Compound	Symmetry	System	Functional	Remark	Calculated bandgap energy [eV]	measured
beta-PbO2	P42/mnm	+1.2% biaxial strain in the (100) plane	HSE12s	-	0.49	unstrained PbO2 (β, P42/mnm): optical gap 1.7 eV
SrHfO3	Cmcm	on the lattice of SrPtO3	DFT-HSE06	-	4.51	unstrained SrHfO3 (cubic perovskite, Pm-3m): band gap 6.1 eV
hafnium indium carbide MAX phase	-	at a pressure of 12 GPa	DFT-HSE06	-	0.00	Hf2InC (211 MAX phase, P63/mmc) at ambient pressure: band gap 0 eV (a metal, no gap)
Pb2TlCsCl6	#146	-	r2SCANh	-	3.67	-
wurtzite cadmium sulphide	#186	+2% [0001] uniaxial strain, lateral dimensions fixed	DFT-r2SCAN	-	1.54	unstrained CdS (greenockite, P63mc): band gap 2.4 eV
VSe4	#124	in the NbSe4 lattice	DFT-HSE06	-	0.00	-
Pd3Na2O4	#71	-1% axial strain in the [001] direction	DD-RSH-CAM	-	2.80	-
Al3Ga2InSb6	#156	(11-20) biaxial strain, ε = +1%	DFT-HSE06	-	0.64	-
Zn2HgMgTe4	#156	(0001) biaxial strain, ε = -3%	PBE0	-	1.92	-
RuPt	Pmma	on the lattice of FePt	DFT-r2SCAN	-	0.00	-
NiIr4	#87	-	DFT-PBEsol	-	0.00	-
Ge5Si2C	#35	-	HSEsol	-	0.00	-
HfSi2GeO8	#35	-	DFT (LDA)	-	2.59	-
KCdSbBrCl5	P1	-	PBEsol+D3(BJ)	-	3.27	-
CsGeSeS2	P1	-	DD-RSH-CAM	-	3.69	-
W4V2CN5	P3m1	-	mBEEF	-	0.00	-
SnCd4Se5	#139	+2% axial strain in the [110] direction	HISS	-	0.00	-
InP (indium phosphide)	#136	-	HSEsol	-	1.39	InP (sphalerite, F-43m): band gap 1.35 eV (at Γ)
Ga2Al2PAs3	R3m	on the lattice of In2Al2PAs3	BEEF-vdW	-	0.20	-
Hf3S5Te	#146	-	r2SCAN+rVV10	-	1.04	-
Sn3P4	#215	-	AK13	-	1.64	-
AlBN2	#8	(010) biaxial strain, ε = -0.5%	DFT-HSE06	-	3.64	-
MgLaZn2Cd	I-4m2	on the lattice of MgLaZn2In	rSCAN	-	0.00	-
AgNi5	Pmmm	-	HSEsol	doubtful: the cell isn't fully relaxed	0.00	-